Computed values

Crystal, Space group, Case, Functional, a-axis length [Å], Lattice parameter c [Å], Average nearest-neighbor distance at the 4-coordinate dopant site [Å], Change in cell volume per atom [%]
Ir₃ThB₂, No. 191, "Pd_Ir, 1-in-18 replacement", r²SCAN, 5.465, 3.239, 2.294, 0.161